Computed values

4H-silicon carbide [P63mc, hexagonal], fluorine-on-carbon substitution neighboring a boron-on-carbon substitution, 4H polytype, charge +1, spin 1/2, on the quasi-cubic site of C and the quasi-cubic site of C, about C1 symmetry, nucleus: Si with 2 C at 1.83 to 1.84 Å and 1 B at 1.87 Å, 3.42 Å from the atom with the most spin
functional: DD-PBE0 on HSE06 geometries
remark: this charge is never the stable one; the isotropic part lacks core polarization
Fermi-contact hyperfine coupling a for silicon-29: -33.5 MHz
axial component b of the ²⁹Si hyperfine tensor (A∥ = a + 2b): -17.5 MHz

silicon-I, interstitial lithium atom neighboring a single vacancy, charge +1, spin 1, about Cs symmetry, nucleus: Si with 4 Si at 2.36 to 2.38 Å, 6.86 Å from the atom with the most spin
functional: HSE06
remark: the isotropic part lacks core polarization
Fermi-contact hyperfine coupling a for silicon-29: -10.1 MHz
axial component b of the ²⁹Si hyperfine tensor (A∥ = a + 2b): -2.52 MHz

β-Si3N4 [P63/m], Mg on Si's site next to a vacancy of N, charge -2, spin 1/2, on the N site with 3 Si at a mean 1.73 Å, about Cs symmetry, nucleus: Si with 3 N at 1.78 Å, with the most spin
functional: PBEsol on HSE06 geometries
remark: the isotropic part lacks core polarization
Fermi-contact hyperfine coupling a for silicon-29: -783 MHz
axial component b of the ²⁹Si hyperfine tensor (A∥ = a + 2b): -28.6 MHz

quartz (silica) [P3221, trigonal], interstitial iron atom, charge +1, spin 3/2, about C2 symmetry, nucleus: Si with 4 O at 1.60 to 1.65 Å, 2.94 Å from the atom with the most spin, mean of 2 alike
functional: DD-PBE0 on HSE06 geometries
remark: the isotropic part lacks core polarization
Fermi-contact hyperfine coupling a for silicon-29: -0.44 MHz
axial component b of the ²⁹Si hyperfine tensor (A∥ = a + 2b): -0.59 MHz